Simulation summary

Ir [Fm-3m], cleavage through a sheet of Mg on Ir sites in the (111) plane, 3.91 Mg per nm² or 1 per 4 primitive cells of the plane, neutral cell, cut between atomic planes 2.22 Å apart by r2SCAN+rVV10 on r2SCAN geometries (remark: the same calculation in r2SCAN missed its lab check) → E_seg per Mg atom (bulk → relaxed cleavage surface, negative values weaken cohesion) -0.40 eV, relative change in relaxed work of separation with respect to the pure crystal -4.3 %